Computed values

amorphous In-Ga-Zn oxide (In:Ga:Zn = 1:4:1), H atom (neighbours Ga at 1.71 Å (which has 3 O), In at 1.87 Å (5 O); nearest O at 2.66 and 2.68 Å) at an O vacancy holding one H (charge +1; as H on metal; the missing O was bonded to 1 In, 1 Ga and 1 Zn; nearest metals Ga at 1.9 Å, In at 2.1 Å, Zn at 2.2 Å, Ga at 3.5 Å and Zn at 3.6 Å); LAK on r2SCAN geometries (remark: such values missed their lab check, which had only other elements; a learned potential made the glass); quadrupole coupling C_Q of ²H: 0.078 MHz; field-gradient asymmetry η: 0.15
hydroxylated wurtzite ZnO(0001), with 5.6 bridging OH per nm², band of the rock of CH3 bonded to Si (the 3rd highest in wavenumber of 3 such; one mode per cell) at the reacting site after the step O-H* + SiMe3(NMe2) → O-SiMe3* + HNMe2, 1.1 nm² cell; PBEsol (remark: not checked against measurements; the slab has an unscreened polarization field; the product may have lower forms); infrared intensity (per cell, field normal to the surface): 0.0 km/mol
clean (111)-oriented Cu<sub>2</sub>O surface, C atom (in C11H19O2; bonded to H and 2 C) of reacted 2,2,6,6-tetramethyl-3,5-heptanedione (enol) (split into C11H19O2 (on Cu) and H (on O)), adsorbed at an areal density of 0.81/nm²; r2SCAN ΔSCF on r2SCAN+rVV10 geometries (remark: not checked against measurements; another termination may be more stable; the surface is metastable, as it has a lower form; includes a rearrangement of the slab; other products may be lower; less sure, as electrons probably drifted into a level that the hole pulls down); core-level C 1s binding-energy shift (relative to C bonded to H and 2 C in gaseous Hthd): -0.51 eV; final-state (screening) part of the C 1s shift (relative to C bonded to H and 2 C in gaseous Hthd): -1.52 eV
GaN, complex of P incorporated on the N sublattice and F in an interstitial position, μ<sub>tot</sub>(q = +1) = 0 μB, μ<sub>tot</sub>(q = 0) = 1 μB; r²SCAN (remark: one charge is never the lowest (negative U); one vibration describes it poorly; from an extrapolated curve; such barriers missed their lab check, and real ones can be far lower); Marcus capture barrier (electron capture at charge +1): 0.02 eV; Marcus capture barrier (hole capture at charge 0): 0.06 eV
the gas-phase dissociation SbMe2(NEt2) → SbMe2 + NEt2; CCSD(T)//ωB97X-D3(BJ) (remark: not checked against measurements); bond dissociation energy at 0 K: 2.27 eV
the reaction Ru(chd)(CO)3* → Ru(chd)(CO)2* + CO* on Ru(10-15) precovered with 5.9 NH per nm², 1.69 nm² cell, chd: 1,3-cyclohexadiene; harmonic transition-state theory on rev-vdW-DF2 (remark: this method missed its lab check on clean surfaces' barriers; the layer rearranges into a higher form than its reference, and a lower one may exist; the search may have missed a lower arrangement of the layer; may be too fast, as any rise to the separated fragments isn't counted); log10 of the reaction probability per collision from the gas (300 °C, if the layer doesn't block it): 0.0
a-In-Zn-O (cation ratio In:Zn = 1:2), O atom (bonded to 4 In; 2.66 Å from the defect) at an O vacancy with one H 2.5 Å away (charge -1; as H on metal; the missing O was bonded to 1 In and 3 Zn; the metals nearest to the vacant site are In at 1.6 Å, Zn at 1.8 Å, Zn at 1.8 Å, Zn at 2.1 Å and In at 3.4 Å); HSE06 on r2SCAN geometries (remark: such values missed their lab check; a learned potential made the glass; it may ionize in a larger cell; metals trap two of the electrons, and in HSE06 such forms are almost never as stable as charge +1); quadrupole coupling C_Q of ¹⁷O: -1.95 MHz
a free-standing (-111) film of 6 cation layers cut from monoclinic (P21/c) ZrO2, bare, doped with 1 Be for Zr and 1 O vacancy per 44 Å² cell, dopants in the middle layers; r2SCAN+rVV10 (remark: not checked against measurements; the k-mesh can miss a band edge); ionisation energy (face with the higher vacuum level): 6.80 eV; ionisation energy (face with the lower vacuum level): 6.48 eV; electron affinity (face with the higher vacuum level): 3.42 eV; electron affinity (face with the lower vacuum level): 3.11 eV; calculated band gap (counting any surface states): 3.37 eV
a-Ga-Zn-O (cation ratio Ga:Zn = 1:1), O atom (bonded to 2 Ga and 1 Zn; 2.46 Å from the defect) at interstitial H (charge -1; as H on metal; nearest metals Zn at 1.6 Å, Ga at 1.8 Å, Zn at 2.4 Å, Ga at 3.0 Å and Zn at 3.1 Å); HSE06 on r2SCAN geometries (remark: such values missed their lab check; a learned potential made the glass; usually not the lowest form at this charge); quadrupole coupling C_Q of ¹⁷O: 5.36 MHz
rutile (TiO<sub>2</sub>), W incorporated on the Ti sublattice, μ<sub>tot</sub>(q = +2) = 0 μB, μ<sub>tot</sub>(q = +1) = 1 μB; HISS (remark: depends on the cell's size; the host also self-traps holes; such values missed their lab check); vertical emission energy if radiative (hole capture at charge +1): 2.26 eV
amorphous Si<sub>40</sub>O<sub>70</sub> (SiOₓ, x = 1.75), reaction Si-O + HCl → Si-Cl + H-O of one molecule with one Si-O bond, for one representative 1.62 Å Si–O bond, attacked Si coordinated by 4 O, leaving O by 2 Si, Si–O–Si angle 127°; r2SCAN on r2SCAN+rVV10 geometries (remark: the same calculation in r2SCAN+rVV10 missed its lab check on reaction energies; the glass is a bond-switching model); reaction energy (from the free gas and the empty glass, negative if favourable): 1.44 eV
polar orthorhombic (Pca21) HfO2 with Er on 6.25% of the cation sites and compensating vacancies on 1.56% of the O sites, (111) film at 0% biaxial strain, one quasi-random Hf30Er2O63 cell, uniform polarization reversal with oxygen crossing the cation planes, through Pbcm; r²SCAN (remark: not checked against measurements); switching barrier: 177.1 meV per formula unit; energy of the reversed state relative to the start, with the dopants left in place: 3.0 meV per formula unit; spontaneous polarization (half the charge switched along c): 68.4 μC/cm²